Calculated properties

Within DFT-HSE06, Al at the Hf position next to N at the O position in monoclinic HfO2 (P21/c, no. 14) (charge +3, spin 1/2, on the O site with 3 Hf at a mean 2.08 Å, about C1 symmetry, nucleus: Hf with 7 O at 2.02 to 2.38 Å, 3.36 Å from the atom with the most spin) is found to have an integrated spin magnetization in the atom's Voronoi volume of 0.004 electrons and an atomic d spin population ρd (PAW sphere) of 0.003 electrons.
Within PBEsol on HSE06 geometries, a Ga substitutional next to a Zn substitutional in c-Si (charge 0, spin 1/2, about Cs symmetry, nucleus: Si with 4 Si at 2.35 to 2.36 Å, 3.8 Å from the atom with the most spin, mean of 2 alike) (remark: probably depends on the cell's size) is found to have an integrated spin magnetization in the atom's Voronoi volume of 0.020 electrons.
Within r2SCAN on HSE06 geometries, Ti in an interstitial position in 4H-SiC (4H polytype, charge +1, spin 3/2, about C3v symmetry, nucleus: C with 4 Si at 1.88 to 1.89 Å, 5.0 Å from the atom with the most spin, mean of 3 alike) is found to have an integrated spin magnetization in the atom's Voronoi volume of 0.009 electrons.
Within DD-PBE0 on HSE06 geometries, Al on Si's site next to interstitial Cu in α-quartz SiO2 (P3221) (charge +1, spin 1/2, about C1 symmetry, nucleus: Si with 4 O at 1.59 to 1.64 Å, 2.8 Å from the atom with the most spin) is found to have an integrated spin magnetization in the atom's Voronoi volume of 0.001 electrons.
Within PBEsol on HSE06 geometries, an O-on-N antisite defect next to a missing Si atom in sinoite (Si2N2O) (charge 0, spin 1/2, about C1 symmetry, nucleus: Si with 2 O at 1.66 to 1.78 Å and 3 N at 1.81 to 1.94 Å, part of the defect, 1.93 Å from the atom with the most spin) is found to have an integrated spin magnetization in the atom's Voronoi volume of 0.001 electrons.
Within PBEsol on HSE06 geometries, a missing Ge atom next to a missing Si atom in zinc-blende SiGe (F-43m, no. 216) (an ordered alloy, charge -1, spin 1/2, about C1 symmetry, nucleus: Si with 3 Ge at 2.41 to 2.50 Å, 4.42 Å from the atom with the most spin) (remark: the ground state is unsure; sensitive to the k-mesh) is found to have an integrated spin magnetization in the atom's Voronoi volume of 0.050 electrons.
C at the Si position in β-Si3N4 (charge -3, spin 1/2, about C1 symmetry, nucleus: Si with 4 N at 1.71 to 2.13 Å and 1 C at 1.94 Å, 1.94 Å from the atom with the most spin) was studied in PBEsol on HSE06 geometries (remark: this charge is never the stable one), where its integrated spin magnetization in the atom's Voronoi volume equals 0.000 electrons.